| crystal | space group | system | functional | remark | result |
|---|---|---|---|---|---|
| one Al atom on free-standing monolayer 1H-NbS2 with one S vacancy in the upper face | - | - | rev-vdW-DF2 | not checked against measurements | barrier to pass through the sheet from where it lands (from above) 2.35 eV; barrier to pass through the sheet from where it lands (from below) 2.19 eV |
| Pca2₁ ZrO₂ with 6.25% Gd on cation sites, compensated by vacancies on 1.56% of O sites | - | clamped to the polar phase's (111) plane at +2% biaxial strain, in its own lowest orientation, one quasi-random Zr30Gd2O63 cell | LDA | not checked against measurements; 4f levels left out | theoretical band gap (counting any defect levels) 3.59 eV |
| Cu self-diffusion along the Σ13 (320)[001] symmetric tilt grain boundary in fcc Cu | - | - | r²SCAN | this method missed its lab check; may depend on the cell's width | activation energy including any defect formation (along [2-30]) 0.83 eV; activation energy in the easiest direction minus the bulk's -1.25 eV |
| non-crystalline InGaZnO₄ | - | O atom (bonded to 1 In and 2 Ga; to 2 In and 2 Ga without the defect; 3.06 Å from the defect) at interstitial H (charge -1; as H on metal; nearest metals Zn at 1.6 Å, Zn at 1.7 Å, In at 3.2 Å, In at 3.2 Å and Ga at 3.3 Å) | r²SCAN | not checked against measurements; a learned potential made the glass; usually not the lowest form at this charge; without the cell's charged background, about 0.2 eV higher per unit of positive charge; with the core hole its sign may differ | initial-state O 1s binding-energy shift (relative to its element's mean in the defect-free film) -0.41 eV; initial-state O 1s binding-energy shift (relative to the same atom without the defect) -0.31 eV |
| clean (110) surface of molybdenum | - | Cl atom (bonded to 3 Mo of the surface; one of 3 alike) of reacted Si(nPr)Cl3 (split into C3H7Si (on Mo) and 3 × Cl (on Mo)), coverage 0.89 per nm² | RPBE ΔSCF on r2SCAN+rVV10 geometries | its lab check passed, but had no case like this; other products may be lower | core-level Cl 2p3/2 binding energy (from the Fermi level, calibrated to one measured line) 199.30 eV |
| gas-phase reaction MoO2Cl2(OH2) → MoO2Cl2 + H2O | - | - | ωB97M-V//PBE0-D3(BJ) | this method missed its lab check | bond dissociation enthalpy at 298 K 35.2 kJ/mol; Gibbs energy of reaction at 298 K and 1 bar -4 kJ/mol; Gibbs energy of reaction at 500 K and 1 bar -31 kJ/mol; Gibbs energy of reaction at 700 K and 1 bar -57 kJ/mol |
| germanium-I | - | substitutional Co impurity (Co_Ge), net spin 1 μB at charge 0 and 2 μB at charge -1 | r²SCAN | may be a broken-symmetry spin state; depends on the cell's size; such energies were too low in their lab check | vertical emission energy if radiative (electron capture at charge 0) 0.26 eV; vertical photoionization energy (electron release from charge -1) 0.31 eV; vertical emission energy if radiative (hole capture at charge -1) 0.13 eV; vertical photoionization energy (hole release from charge 0) 0.19 eV |
| Pca2₁ ZrO₂ with 6.25% Y on cation sites, compensated by vacancies on 1.56% of O sites | - | (001) film at -3% biaxial strain, one quasi-random Zr30Y2O63 cell, lowest unconstrained path found for polarization reversal in 32 formula units | r²SCAN | not checked against measurements; the path passes a structure below both polar states | switching barrier 27.4 meV per formula unit |
| gas-phase bond fission of OsBr₂ yielding OsBr + Br | - | - | CCSD(T)//ωB97X-D3(BJ) | not checked against measurements; includes a large, rough spin-orbit shift | bond dissociation energy at 0 K 3.56 eV |
| elemental ruthenium | #194 | substitutional Co impurity (Co_Ru) | RPBE | it's magnetic in only some functionals | local magnetic moment of the Co defect atom along the cell's 0.00 μB |
| bare tungsten(110) | - | reaction Hf(MeCp)2Me(OMe) → Hf(MeCp)2(OMe)* + Me* (Hf(MeCp)2Me(OMe) = methoxo(methyl)bis(methylcyclopentadienyl)hafnium) at a full inhibitor layer of acetylacetone (enol) (bound by Hacac → C5H7O2* + ½ H2; 2.7 per nm²), 1.48 nm² cell, gas at 10 Pa | transition-state theory on rev-vdW-DF2//r2SCAN+rVV10 | not checked against measurements; a higher saddle may lie on the way; from a constrained structure, not a true saddle; the inhibitors move aside, over an unknown barrier; the product can fall back, so it assumes a further step that takes 1 s; with estimated vibrations | log10 of the net rate per site in s⁻¹, ignoring competing reactions (150 °C) -29.9; log10 of the net rate per site in s⁻¹, ignoring competing reactions (250 °C) -25.9; log10 of the net rate per site in s⁻¹, ignoring competing reactions (350 °C) -24.4 |
| aqueous Si(OSiH₃)₃-OH + HF reaction (Si–O cleavage, SiO₂ cluster model) | - | 3 further explicit waters, etchant at 1 mol/L, associative path | PBE0-D3(BJ)/SMD//B3LYP-D4 | this method missed its lab check | Gibbs energy barrier at 25 °C (largest rise from the reactants or any minimum reached first) 63.7 kJ/mol; log10 of the Eyring rate per bond in s⁻¹ (25 °C, 1 mol/L of etchant) 1.6 |
| amorphous In-Zn oxide (In:Zn = 5:1) | - | nearest metal to an H on metal at an O vacancy holding one H (charge +1) | r2SCAN ΔSCF | not checked against measurements; a learned potential made the glass | scatter (1σ) of the core-level In 3d binding-energy shift (over 4 sites where that is In) 0.33 eV |
| a vacancy of N at the 180° domain wall on (21-30) in wurtzite GaN | - | an IDB* with a kink every 2½ cells, whose step moves those kinks, charge +1, one defect per 87 Å² of wall | r2SCAN+rVV10 | not checked against measurements; uncorrected for its images' field, which can attract the wall | binding energy to the wall (positive if they attract) 0.315 eV; size of its energy difference between the two domains 0.000 eV |
| YNi₄P₂ | #136 | r2SCAN structure | r2SCAN + Boltzmann transport with a constant mean free path | this method missed its lab check | ordinary weak-field Hall coefficient at 295 K (negative if electron-like) (field along a) 1.29 ×10⁻¹⁰ m³/C; ordinary weak-field Hall coefficient at 295 K (negative if electron-like) (field along c) 7.11 ×10⁻¹⁰ m³/C; ordinary weak-field Hall coefficient at 295 K (negative if electron-like) (averaged over directions) 3.23 ×10⁻¹⁰ m³/C |
| monoclinic ZrO2 | P21/c | F on O's site next to Si on Zr's site, charge +1, on the O site with 3 Zr at 2.05 to 2.16 Å | r²SCAN | - | Bader charge of O (one atom 1.9 Å from the defect's centre) -1.41 e; Bader charge of O (one atom 2.0 Å from the defect's centre) -1.45 e; Bader charge of O (one atom 2.1 Å from the defect's centre) -1.46 e; Bader charge of O (one atom 2.3 Å from the defect's centre) -1.47 e; Bader charge of O (one atom 2.6 Å from the defect's centre) -1.28 e; Bader charge of O (one atom 3.0 Å from the defect's centre) -1.49 e |
| VN | P-6m2 | Cu migration by the vacancy mechanism, on V's site, paired with a vacancy of V | RPBE on r2SCAN geometries | the same calculation in r2SCAN missed its lab check; a structure wasn't relaxed in its final electronic state | activation energy of diffusion at a fixed vacancy concentration 1.94 eV |
| α-Ga2O3 | R-3c | As on Ga's site, with the pure elements as reservoirs | rev-vdW-DF2 with HSE06 band edges | not checked against measurements | formation energy with Fermi level in mid gap 1.72 eV; most stable charge with Fermi level in mid gap 2 e |
| Nb in place of Ga at the 180° domain wall on (10-10) in wurtzite GaN | - | the zigzag inversion boundary IDB*, charge +2, one defect per 99 Å² of wall, wall moving held flat | HSE06 on r2SCAN+rVV10 geometries | not checked against measurements; uncorrected for its images' field, which can attract the wall | barrier for the wall to step through the defect (easier direction) 2.710 eV; barrier for the wall to step through the defect (harder direction) 2.911 eV; highest overall climb for the wall to pass the defect (easier direction) 3.627 eV; highest overall climb for the wall to pass the defect (harder direction) 3.696 eV |
| rock salt Al0.67Sc0.33N with compensating vacancies on 2.08% of the cation sites and compensating vacancies on 2.08% of the N sites | - | stress-free, one quasi-random Al31Sc16N47 cell | HSE06 on r2SCAN+rVV10 geometries | this method missed its lab check | theoretical band gap (counting any defect levels) 2.62 eV |
| Si₃₂C₁₆O₄₈H₃₂ model of organosilicate glass (SiCOH) in which one bridge in four is CH₂ | - | reaction Si-C + H2O → Si-OH + H-C of one molecule with one Si-C bond, at one 1.86 Å bond picked for a low transition state, with the attacked Si bonded to 3 O and 1 C, and the leaving C to 2 H and 2 Si at angles of 110°, 110° and 112° to the bond | r2SCAN on r2SCAN+rVV10 geometries | not checked against measurements; the glass is a bond-switching model | energy of the molecule beside the bond before it reacts (relative to the free gas and the empty glass) -0.36 eV |
| gas-phase dissociation 1-C4H8 → CH2CHCH2CH2 + H | - | parent molecule: 1-butene | CCSD(T)//ωB97X-D3(BJ) | not checked against measurements | bond dissociation energy at 0 K 4.29 eV |
| dissociative electron attachment to gas-phase BH₂Br yielding BH₂⁻ + Br | - | - | ωB97M-V//ωB97X-D3(BJ) | not checked against measurements; a ground state's spin is unsure | thermochemical threshold energy at 0 K 4.27 eV |
| reaction of Al(CH₃CH(CH₂)CH₃)3I* with TaI₄* to form Al(CH₃CH(CH₂)CH₃)2I* and Ta(CH₃CH(CH₂)CH₃)I4* on aluminum-terminated Al₃Ta(110) | - | - | harmonic transition-state theory on rev-vdW-DF2 | this method missed its lab check on barriers; a lower path, on which other bonds change too, may exist; further bonds break past the saddle | log10 of the forward rate constant in s⁻¹ (200 °C, per site at unit coverages) -13.7; log10 of the forward rate constant in s⁻¹ (300 °C, per site at unit coverages) -9.2; log10 of the forward rate constant in s⁻¹ (400 °C, per site at unit coverages) -6.0; log10 of the backward rate constant in s⁻¹ (300 °C, per site at unit coverages) -2.1 |